Computed values

r2SCAN + transition-state theory with r2SCAN vibrations gives Al3Lu in Pm-3m (0.2 at.% excess Al) (remark: this method missed its lab check on diffusion in compounds; a lower path may exist) an activation energy for net-transport (not tracer) diffusion of Lu at 300 °C of 3.72 eV, a lg D of Lu at 100 °C, mass-transport diffusivity rather than tracer diffusivity, D in cm² s⁻¹ of -51.7, a lg D of Lu at 300 °C, mass-transport diffusivity rather than tracer diffusivity, D in cm² s⁻¹ of -34.2, a lg D of Lu at 400 °C, mass-transport diffusivity rather than tracer diffusivity, D in cm² s⁻¹ of -29.3, a D_0 of Lu for net transport (not tracer diffusion) of 0.04 cm²/s and a ΔV* for Lu diffusion (net transport, not tracer) of 1.60 atomic volumes.

PBEsol + transition-state theory with r2SCAN vibrations gives lutetium monosilicide in Cmcm, no. 63 (at stoichiometry) (remark: the same calculation in r2SCAN missed its lab check on diffusion in compounds; a lower path may exist) a -d ln D/d(1/k_BT) at 300 °C, D being the net-transport (not tracer) diffusivity of Lu along b of 5.19 eV, a lg D of Lu parallel to b at 100 °C, mass-transport diffusivity rather than tracer diffusivity, D in cm² s⁻¹ of -69.6, a lg D of Lu parallel to b at 300 °C, mass-transport diffusivity rather than tracer diffusivity, D in cm² s⁻¹ of -45.1 and a lg D of Lu parallel to b at 400 °C, mass-transport diffusivity rather than tracer diffusivity, D in cm² s⁻¹ of -38.3.